DFT results

V_O in amorphous In-Ga-Sn-O (In:Ga:Sn = 1:1:1 at. ratio)
functional: DD-PBE0
remark: a learned potential made the glass; not checked against measurements; some of its traps are shallow in r2SCAN, and may ionise in a larger cell
standard deviation of the (+2/0) charge transition level over sites: 0.47 eV
SD of the (+2/0) CTL over sites, with any downhill hop taken in both charge states: 0.45 eV
standard deviation over sites of the +2/0 transition level, both charges at one site: 0.35 eV

an O vacancy holding one H in amorphous Al-Sn-Zn oxide (Al:Sn:Zn = 1:2:4)
functional: DD-PBE0
remark: a learned potential made the glass; not checked against measurements; some of its traps are shallow in r2SCAN, and may ionise in a larger cell; at some sites another trap is over 1 eV lower
standard deviation of the (+1/-1) charge transition level over sites: 0.34 eV
SD of the (+1/-1) CTL over sites, with any downhill hop taken in both charge states: 0.32 eV

V_O in amorphous In-Ga-Zn-O (In:Ga:Zn = 4:1:1 at. ratio)
functional: HSE06 (relaxed in HSE06)
remark: a learned potential made the glass; not checked against measurements; the RPA puts such levels lower in energy; some of its traps are shallow in r2SCAN, and may ionise in a larger cell; leaves out sites that trap nothing; at some sites another trap is over 1 eV lower
SD of the (+2/0) CTL over sites, with any downhill hop taken in both charge states: 0.28 eV